Within DFT-PBEsol, wurtzite GaN (P63mc) is found to have a ρ of 6.120 g/cm3, an average distance from each atom to its closest neighbor of 1.945 Å, an a of 3.182 Å, a lattice parameter c of 5.184 Å and an average nearest-neighbor distance at the 4-coordinate Ga site of 1.947 Å. Experiment gives it a density of 6.1 g/cm³ (hexagonal, 293 K) and a = 3.19, c = 5.177 Å (hexagonal, polycrystal, powder X-ray diffraction).
Within optB88-vdW, monoclinic Cd10SSe9 (Cm, no. 8) is found to have a calculated bandgap energy of 0.55 eV.
Within DFT-PBE, MgZnO2 (P4/mmm) (remark: without LO-TO splitting) is found to have a highest-frequency Γ mode without LO–TO splitting of 482 cm^-1.
Within PET-OMat-S (machine-learned potential), TiTaSi4 (F222) (+4.5% uniaxial strain along [100], other dimensions held) is found to have a strain-induced change in total energy of 26.59 meV per atom and an applied uniaxial stress (σ > 0 for tension) of 12.25 GPa.
trigonal Ga3AlN3P (P3m1, no. 156) was studied in MACE-MPA-0 (machine-learned potential) (remark: without LO-TO splitting), where its highest-frequency Γ mode without LO–TO splitting equals 634 cm^-1.
Within DFT (LDA), 1T-hafnium diselenide (-0.5% uniaxial strain parallel to [11-20]) is found to have an atomic volume of 23.2 Å³/atom.
KLaRu2O6 (Amm2) was studied in DFT-PBE, where its calculated bandgap energy equals 0.00 eV.
monoclinic In3AlP4 (Pm, no. 6) (at the lattice parameters of In3AlAs4) was studied in LAK, where its electron band mass equals 0.09 m0.